Simulation summary

At the PBEsol+SOC level, Sc₄SbTe₃ (space group No. 139) shows a superconducting transition temperature for μ* = 0.10 of 1.5 K and a superconducting transition temperature for μ* = 0.16 of 0.45 K.
At the r2SCAN meta-GGA level, Nb₃Al₃C (space group No. 227) shows a superconducting transition temperature for μ* = 0.10 of 3.7 K and a superconducting transition temperature for μ* = 0.16 of 1.3 K.
At the r2SCAN meta-GGA level, La5Sb3Br (space group P63/mcm) shows a superconducting transition temperature for μ* = 0.10 of 0.22 K and a superconducting transition temperature for μ* = 0.16 of 0.00 K.
According to PBEsol+SOC, HfGeSe (space group P4/nmm) has a superconducting transition temperature for μ* = 0.10 of 0.00 K and a superconducting transition temperature for μ* = 0.16 of 0.00 K.
According to r2SCAN meta-GGA, Pd5Al3 (space group Pbam) has a superconducting transition temperature for μ* = 0.10 of 0.00 K and a superconducting transition temperature for μ* = 0.16 of 0.00 K.
At the r2SCAN meta-GGA level, TaRh3Al2 (space group P4/mmm) shows a superconducting transition temperature for μ* = 0.10 of 0.12 K and a superconducting transition temperature for μ* = 0.16 of 0.00 K.
According to r2SCAN meta-GGA, Sc₃Mg₄Al (space group No. 71) has a superconducting transition temperature for μ* = 0.10 of 0.00 K and a superconducting transition temperature for μ* = 0.16 of 0.00 K.
At the r2SCAN meta-GGA level, TaW (space group No. 65) shows a superconducting transition temperature for μ* = 0.10 of 1.2 K and a superconducting transition temperature for μ* = 0.16 of 0.24 K.
At the PBEsol+SOC level, Pd5HgAs (space group P4/mmm) shows a superconducting transition temperature for μ* = 0.10 of 0.00 K and a superconducting transition temperature for μ* = 0.16 of 0.00 K.
According to r2SCAN meta-GGA, BiPtSe (space group No. 198) has a superconducting transition temperature for μ* = 0.10 of 1.1 K and a superconducting transition temperature for μ* = 0.16 of 0.27 K.
According to r2SCAN meta-GGA, RhTe (space group P63/mmc) has a superconducting transition temperature for μ* = 0.10 of 3.6 K and a superconducting transition temperature for μ* = 0.16 of 1.7 K.
At the PBEsol+SOC level, cubic Laves phase YIr₂ shows a superconducting transition temperature for μ* = 0.10 of 4.9 K and a superconducting transition temperature for μ* = 0.16 of 2.6 K.
At the r2SCAN meta-GGA level, Y3Mg3PdCu2 (space group P-62m) shows a superconducting transition temperature for μ* = 0.10 of 2.0 K and a superconducting transition temperature for μ* = 0.16 of 0.72 K.
According to r2SCAN meta-GGA, LaNi2AsN (space group Cmcm) has a superconducting transition temperature for μ* = 0.10 of 0.27 K and a superconducting transition temperature for μ* = 0.16 of 0.00 K.
According to r2SCAN meta-GGA, CaRhSn₂ (space group No. 63) has a superconducting transition temperature for μ* = 0.10 of 0.00 K and a superconducting transition temperature for μ* = 0.16 of 0.00 K.
According to r2SCAN meta-GGA, Sc₂Rh₃In (space group No. 164) has a superconducting transition temperature for μ* = 0.10 of 0.00 K and a superconducting transition temperature for μ* = 0.16 of 0.00 K.